Simulation summary

Within r²SCAN+U+rVV10, triclinic Br6HW (P-1) is found to have a magnetic moment per atom of 0.00 μB/atom. Within r²SCAN+U, monoclinic O12ScW4 (C2/m) is found to have a magnetic moment per atom of 0.00 μB/atom. K2AgUSe4 (P2/m) was studied in r²SCAN+rVV10, where its magnetic moment per atom equals 0.00 μB/atom. Within r²SCAN+U, cubic NiO6Ra2Ta (Fm-3m) is found to have a magnetic moment per atom of 0.10 μB/atom. Within r²SCAN, cubic Ni6PbY12 (Im-3) is found to have a magnetic moment per atom of 0.09 μB/atom. Y5AlBi2 (Pnma) was studied in r²SCAN+rVV10, where its magnetic moment per atom equals 0.24 μB/atom. Y8Mg2In (C2/m) was studied in r²SCAN, where its magnetic moment per atom equals 0.03 μB/atom. cubic CaO4Rh3 (Pm-3n) was studied in r²SCAN, where its magnetic moment per atom equals 0.14 μB/atom. monoclinic Au5MnPd12 (C2/m) was studied in r²SCAN, where its magnetic moment per atom equals 0.37 μB/atom. Within r²SCAN, cubic Co7Mn (Fm-3m) is found to have a magnetic moment per atom of 1.98 μB/atom. Within r²SCAN+rVV10, trigonal Br6KNaPu (P-31c) is found to have a magnetic moment per atom of 0.44 μB/atom. Within r²SCAN+U, rhombohedral B2KMoO6 (R-3) is found to have a magnetic moment per atom of 0.00 μB/atom. Within r²SCAN, ScFe2B6 (Immm) is found to have a magnetic moment per atom of 0.00 μB/atom. orthorhombic B6Mg2Mn (Pbam) was studied in r²SCAN, where its magnetic moment per atom equals 0.00 μB/atom. tetragonal AgSc2Y (P4mm) was studied in r²SCAN, where its magnetic moment per atom equals 0.61 μB/atom. orthorhombic Al2GaNiPt2Ti3 (Amm2) was studied in r²SCAN, where its magnetic moment per atom equals 0.05 μB/atom. orthorhombic CrMnS4Zn (Imma) was studied in r²SCAN, where its magnetic moment per atom equals 1.00 μB/atom. TiPt (P21/m) was studied in r²SCAN, where its magnetic moment per atom equals 0.00 μB/atom. Within r²SCAN+rVV10, Cs3La2PuTe6 (C2/m) is found to have a magnetic moment per atom of 0.42 μB/atom. Within r²SCAN+U, BaSrCu2O4 (Amm2) is found to have a magnetic moment per atom of 0.00 μB/atom. Within r²SCAN+U, rhombohedral Ba7Ca2Mn3O20V2 (R-3m) is found to have a magnetic moment per atom of 0.00 μB/atom. Within r²SCAN, Ca3NiPd8 (R-3m) is found to have a magnetic moment per atom of 0.00 μB/atom. Yb2CoRhO6 (C2/m) was studied in r²SCAN+U, where its magnetic moment per atom equals 0.00 μB/atom. Within r²SCAN+U, CrV6Sb3O24 (R3) is found to have a magnetic moment per atom of 0.09 μB/atom. K2Fe2SeS3 (P1) was studied in r²SCAN+rVV10, where its magnetic moment per atom equals 0.00 μB/atom. monoclinic Ac2PuRb3Te6 (C2/m) was studied in r²SCAN+rVV10, where its magnetic moment per atom equals 0.42 μB/atom. KGdSeS (R3m) was studied in r²SCAN+rVV10, where its magnetic moment per atom equals 0.00 μB/atom. monoclinic NiO6Pd2Se (C2/c) was studied in r²SCAN+U, where its magnetic moment per atom equals 0.00 μB/atom. monoclinic Cr2NiRh6 (C2/m) was studied in r²SCAN, where its magnetic moment per atom equals 0.23 μB/atom. Within r²SCAN+rVV10, monoclinic C12H8CuN10 (P2_1/c) is found to have a magnetic moment per atom of 0.03 μB/atom. Within r²SCAN+U, rhombohedral O8PuRb4Y3 (R-3m) is found to have a magnetic moment per atom of 0.31 μB/atom. Within r²SCAN+U, monoclinic BaF7MgMo (P2_1/c) is found to have a magnetic moment per atom of 0.00 μB/atom.